Calculated properties

crystal & space group & system & method & remark & result \\
\hline
6-atom zinc nucleus on the surface of monolayer MoS$_2$ & - & without surface reaction & HSE06+D3(BJ)//r2SCAN+rVV10 & the same calculation in r2SCAN+rVV10 missed its lab check; a larger cell may hold a lower, longer shape & energy of the heaped or upright form less the flat-lying form 0.42 eV \\
reaction Ti(CH3NCH2)(N(CH3)2)3* → Ti(N(CH3)2)3* + CH3NCH2* on Si/Ti-terminated Ti5Si3(0001) & - & - & optB88-vdW//rev-vdW-DF2 & this method puts whole depositions too far uphill; the program warned about an electronic state & reaction energy (each species adsorbed separately) -1.34 eV \\
the gas-phase dissociative electron attachment e⁻ + MoCl2(PMe3) → MoCl(PMe3)⁻ + Cl & - & - & CCSD(T)//ωB97X-D3(BJ) & not checked against measurements & thermochemical threshold energy at 0 K 3.52 eV \\
bare GaAs(110) slab & - & etch step (*AsH)(*F)GaF2 → the surface without it + GaF3(g) (GaF3 leaving; once the site has reacted with 3 HF), supercell cross-section 1.35 nm² & HSE06-D3(BJ)//r2SCAN+rVV10 & not checked against measurements & reaction energy (to the separated products) 1.92 eV; desorption energy of the gaseous product 1.88 eV \\
gaseous TiCl4(py)⁻ & - & doublet, anion of: tetrachloro(pyridine)titanium & ωB97X-D3(BJ) & - & Ti-Cl distance (center to ligand) 2.320 Å; Ti-N distance 2.357 Å; smallest Cl-Ti-Cl angle 95 degrees; largest Cl-Ti-Cl angle 123 degrees; smallest Cl-Ti-N angle 80 degrees; largest Cl-Ti-N angle 175 degrees \\
OSiMe3- and OH-terminated amorphous SiO$_2$ (2.1 and 2.1 per nm², respectively) & - & C atom (in C6H10; bonded to 2 C, and to Si of the surface) of reacted 3-hexyne (turned into C7H13 (with CH3 from the slab, on Si)), surface coverage 0.69 nm⁻² & HSE06 ΔSCF on r2SCAN+rVV10 geometries & its lab check passed, but had no case like this; one small patch, and a learned potential made the glass; the surface is metastable, as it has a lower form; other products may be lower & core-level C 1s binding energy (from the vacuum level of the adsorbate-free surface, calibrated to one measured line) 288.36 eV \\
a-In-Ga-O (cation ratio In:Ga = 3:1) & - & O atom (bonded to 4 In; 2.36 Å from the defect) at interstitial H (charge -1; as a hydroxyl; nearest metals Ga at 2.4 Å, In at 2.6 Å, In at 2.7 Å, In at 2.8 Å and In at 2.9 Å) & HSE06 on r2SCAN geometries & such values missed their lab check; a learned potential made the glass; metals trap two of the electrons, and in HSE06 such forms are almost never as stable as charge +1; includes a lasting rearrangement of the glass & quadrupole coupling C_Q of ¹⁷O 2.61 MHz \\
H adsorbed on clean ZrN(100), coverage 7.2 nm⁻² & - & reaction 1/2 H2(g) → H(surface), 0.84 nm^2 surface supercell & RPBE//r2SCAN+rVV10 & not checked against measurements; a rebuilt layer, which a real surface needn't reach & mean reaction energy (from zero up to this coverage) 0.14 eV; mean reaction energy (from 4.8 per nm² up to this coverage) 0.17 eV \\
hydroxylated wz-ZnO ((10-10)) with surface densities of 3.0 terminal OH, 3.0 bridging OH and 3.0 H$_2$O per nm² & - & reaction O-H* + SiH3(NiPr2) → O-SiH3* + HNiPr2 (first ligand exchange), periodic surface cell, 1.34 nm² & RPBE//r2SCAN+rVV10 & not checked against measurements & adsorption energy before reaction (negative if bound) 0.38 eV; reaction energy (from the separated reactants to the separated products) 0.22 eV; reaction energy (from the separated reactants to the separated products, at the best site found) -0.64 eV; reaction energy (from the separated reactants to the adsorbed products, before desorption) 0.40 eV; desorption energy of the gaseous product -0.19 eV \\
GaN (0001) slab carrying 0.75 Cl per top Ga & - & reaction Ga* + Cl* + CH3SH(g) → Ga(SCH3)* + HCl(g) at a top Ga atom (originally bonded to 3 N and 2 Cl), 1.05 nm^2 surface supercell & rev-vdW-DF2//r2SCAN+rVV10 & not checked against measurements; the polar slab has an unscreened field & reaction energy of the ligand's uptake -0.12 eV \\
bare Nb(110) & - & ordered monolayer of the phosphonic acid C12H27O3P (R-PO(OH)2 → RPO3H* + ½ H2, R = dodecyl), 5.21 molecules per nm², 2 per cell & rev-vdW-DF2 & this kind of calculation missed its lab check & monolayer thickness (from the uncoated surface's top atom to the molecules', not counting H) 17.1 Å \\
3C-SiC & F-43m & Au on Si's site, net spin 2 μB at charge -1 and 1 μB at charge -2 & DD-r2SCAN & the spin is unsure & transition level above valence band (-1/-2) 2.34 eV; transition level below conduction band (-1/-2) 0.26 eV \\
a-Ga-Zn-O (cation ratio Ga:Zn = 5:1) & - & O atom (bonded to 3 Ga; 2.73 Å from the defect) at an O vacancy holding one H (charge -1; as H on metal; the missing O was bonded to 2 Ga and 1 Zn; nearest metals Ga at 1.6 Å, Ga at 1.6 Å, Zn at 2.3 Å, Ga at 2.9 Å and Ga at 3.1 Å) & r2SCAN & such values missed their lab check; a learned potential made the glass; metals trap two of the electrons & quadrupole coupling C_Q of ¹⁷O 5.69 MHz; field-gradient asymmetry η 0.42 \\
amorphous In-Ga-Zn oxide (In:Ga:Zn = 2:1:1) & - & O atom (bonded to 3 In and 1 Zn; 2.86 Å from the defect) at an O vacancy with one H 2.9 Å away (charge -1; as H on metal; the missing O was bonded to 2 In, 1 Ga and 1 Zn; the metals nearest to the vacant site are Ga at 1.6 Å, In at 1.9 Å, Zn at 2.3 Å, In at 2.3 Å and Zn at 3.0 Å) & HSE06 on r2SCAN geometries & such values missed their lab check; a learned potential made the glass; it may ionize in a larger cell; metals trap two of the electrons, and in HSE06 such forms are almost never as stable as charge +1 & quadrupole coupling C_Q of ¹⁷O -2.99 MHz \\
sphalerite zinc selenide & - & H$_{\mathrm{i}}$, total spin moment of 0 μB in the +1 charge state and 1 μB in the 0 charge state & HSE06 & a lower electronic state was found; one charge is never the lowest (negative U); one vibration describes it poorly; such barriers missed their lab check, and real ones can be far lower & classical capture barrier from the configuration-coordinate curves (hole capture at charge 0) 0.15 eV \\
m-hafnia & - & As$_{\mathrm{Hf}}$, defect charge of +1 & HSE06 & - & on-site force constant of As (softest direction) 24.7 eV/Å²; on-site force constant of As (intermediate direction) 31.9 eV/Å²; on-site force constant of As (stiffest direction) 34.6 eV/Å² \\
reaction Pt(CH3)2(CO)2* + H* → Pt(CH3)(CO)2* + CH4* on Si-terminated PtSi(011) (axes b < a < c) precovered with 2.5 H per nm² & - & cell cross-section 1.58 nm^2 & harmonic transition-state theory on r2SCAN+rVV10//rev-vdW-DF2 & the same calculation in rev-vdW-DF2 missed its lab check on clean surfaces' barriers; it may split as it lands; may be too fast, as any rise to the separated fragments isn't counted & log10 of the forward rate constant in s⁻¹ (200 °C, per site at unit coverages) 0.3; log10 of the forward rate constant in s⁻¹ (300 °C, per site at unit coverages) 2.5; log10 of the forward rate constant in s⁻¹ (400 °C, per site at unit coverages) 4.1 \\
bare β-Ga$_2$O$_3$(010) & - & ordered monolayer of C6H6O (R-OH → RO* + H*, R = phenyl, H* on a surface anion), areal density 2.91 nm⁻², 2-molecule supercell & rev-vdW-DF2 & this kind of calculation missed its lab check; such tilts were far too large & mean tilt of the tails from the surface normal 53 degrees \\
Ru(dmbd)(CO)3 adsorbed on Ru(0001) precovered with 3.8 CO per nm² & - & 1.59 nm² cell, dmbd: 2,3-dimethylbutadiene & rev-vdW-DF2 & a ligand is bound by another atom than usual; an adsorbed state may be short-lived & net Bader charge on the adsorbate -0.99 e; work function change on adsorption -0.49 eV; highest harmonic wavenumber of the adsorbate 3118 cm-1 \\
amorphous phase of In-Ga-Zn-O with 2:1:3 cation stoichiometry & - & O atom (bonded to 2 In and 2 Zn; 3.13 Å from the defect) at interstitial H (charge +1; as a hydroxyl; nearest metals In at 2.5 Å, In at 2.6 Å, Ga at 2.6 Å, Zn at 2.7 Å and In at 2.7 Å) & r2SCAN & such values missed their lab check; a learned potential made the glass & quadrupole coupling C_Q of ¹⁷O 3.18 MHz; field-gradient asymmetry η 0.29 \\
AB-type thermal ALD of MoSi$_2$ on silicon-terminated hexagonal MoSi$_2$(10-11) (A = MoCl$_4$, B = SiH$_2$I$_2$) & - & doses: 10 Pa for 2 s then 100 Pa for 10 s, with 5 s purges & a mean-field microkinetic model on RPBE//rev-vdW-DF2 (worse than guessing on published processes) & this model missed its lab check; some by-products' volatility is assumed; saturation is unsure, as dense layers rebuild the surface; no growth of MoSi2; that may be false, as this functional puts deposition too far uphill & net Mo growth per cycle (400 °C) -0.038 atoms/nm²; net Si growth per cycle (400 °C) -0.076 atoms/nm² \\
the gas-phase ion-pair formation e⁻ + MnCp(CO)2(PF3) → MnCp(CO)(PF3)⁻ + CO⁺ + e⁻ & - & - & PBE0-D3(BJ)//ωB97X-D3(BJ) & not checked against measurements; the double hybrid and the other functionals disagree & thermochemical threshold energy at 0 K 14.59 eV \\
(Sr, W)-codoped t-Hf$_{0.5}$Zr$_{0.5}$O$_2$ (P42/nmc) with dopants on 6.25% and 6.25% of cation sites, respectively & - & zero stress, one Hf$_{14}$Zr$_{14}$Sr$_2$W$_2$O$_{64}$ special quasirandom structure (SQS) & HSE06 on r2SCAN+rVV10 geometries & the same calculation in r2SCAN+rVV10 missed its lab check; the tetragonal cell is distorted, and is tetragonal only on average & energy relative to the polar Pca21 phase -13.1 meV per formula unit \\
reaction of SiF$_4$ with CH$_3$SH to form SiF$_3$SCH$_3$ and HF in the gas phase & - & - & r2SCAN-D4//ωB97X-D3(BJ) & the same calculation in ωB97M-V missed its lab check on activation energies & activation enthalpy at 298 K (from separated reactants, singlet path) 132.3 kJ/mol \\
wurtzite AlN & P63mc & Sc on Al's site next to Ti on Al's site, charge -1, spin 1, about Cs symmetry, nucleus: Al with 4 N at 1.84 to 1.90 Å, 3.18 Å from the atom with the most spin, mean of 2 alike & r2SCAN on HSE06 geometries & - & quadrupole coupling eQVzz/h of ²⁷Al -3.49 MHz; net spin on the atom (in its Voronoi cell) 0.008 electrons \\
(0001)-oriented β-Si$_3$N$_4$ with surface concentrations of 6.0 × 10¹⁴ NH$_2$/cm² and 6.0 × 10¹⁴ NH/cm² & - & O atom (in a molecule with no bond to the surface; bonded to C; accepting an H bond from N) of intact adsorbed EtCOOH, surface coverage 0.67 nm⁻² & HSE06 ΔSCF on r2SCAN+rVV10 geometries & its lab check passed, but had no case like this & core-level O 1s binding energy (from the vacuum level of the adsorbate-free surface, calibrated to one measured line) 535.67 eV \\
O vacancy near the interface of orthorhombic HfO$_2$(100) on amorphous Al$_2$O$_3$ & - & 0.7 Å into the amorphous Al2O3 from interface 1, total charge 0, reaction: the O vacancy + H2 → 2 H on its cations & HISS & one path at one site in one model; may include a change elsewhere in the stack; not checked against measurements & energy of the final state relative to the neutral site alone and H2 in the gas -1.33 eV \\
isolated magnesium adatom on an unsupported 2H-MoTe$_2$ monolayer & - & - & HSE06 & such sites, shapes and spins missed their lab check & height of the Mg atom above the sheet's outer atomic plane (charge 0) 2.80 Å; Bader charge of the Mg atom (charge 0) 0.30 e; distance from the Mg atom to its nearest neighbour, Te (charge -1) 3.34 Å; height of the Mg atom above the sheet's outer atomic plane (charge -1) 2.66 Å; Bader charge of the Mg atom (charge -1) 0.29 e \\
amorphous In-Ga-Zn oxide (In:Ga:Zn = 5:1:6) & - & O atom (bonded to 1 In, 1 Ga and 2 Zn; 3.39 Å from the defect) at an O vacancy holding two H (charge +2; as one H on metal and a hydroxyl; the missing O was bonded to 4 Zn; nearest metals Zn at 1.9 Å, Zn at 1.9 Å, Zn at 2.0 Å, Zn at 2.0 Å and Ga at 3.6 Å) & r2SCAN & not checked against measurements; a learned potential made the glass; without the cell's charged background, about 0.2 eV higher per unit of positive charge; with the core hole its sign may differ & initial-state O 1s binding-energy shift (relative to its element's mean in the defect-free film) -0.10 eV; initial-state O 1s binding-energy shift (relative to the same atom without the defect) 0.03 eV \\
CH$_3$NC(CH$_3$)N* → CH$_3$CNCH$_3$* + N* on the Ni/Si-terminated NiSi(010) surface (lattice parameters b < a < c) & - & - & rev-vdW-DF2 & - & C-N distance in the transition state (breaking bond) 1.89 Å; magnitude of the transition state's imaginary frequency (rigid slab) 239 cm-1; net Bader charge on the adsorbate in the transition state -2.42 e; zero-point correction to the forward barrier -0.06 eV \\
the gas-phase protolysis Pt(CH2CHCH2)2 + CH3OH → Pt(CH2CHCH2)(CH3O) + CH3CHCH2 & - & - & ωB97X-D3(BJ) & - & reaction entropy at 298 K and 1 bar 37.9 J/(mol K) \\
bare Ir(111) surface & - & band of the rock of CH2 bonded to C and Ir (mixed with the rock of CH3 bonded to C; one mode per cell) at the reacting site after the step ZnEt2 → ZnEt* + Et*, supercell cross-section 1.0 nm² & rev-vdW-DF2 & not checked against measurements; the product may have lower forms & infrared intensity (per cell, field normal to the surface) 0.0 km/mol \\